Simulation summary

[r2SCAN] Ca2V2O7 (calcium vanadium oxide) in P-1, +2% biaxial strain in the (001) plane: static dielectric constant ε_0 = 17.3
[PBEsol] AgAl2B6 (silver aluminum boride) in P6/mmm: cell volume per atom = 9.1 Å³/atom
[optB88-vdW] SrPdSb in P63/mmc: electronic density of states near the Fermi level (within about 0.2 eV) = 0.877 states/eV per atom
[HSE12s] Ga4AlP2Bi2Sb in Cm: cell volume per atom = 26.1 Å³/atom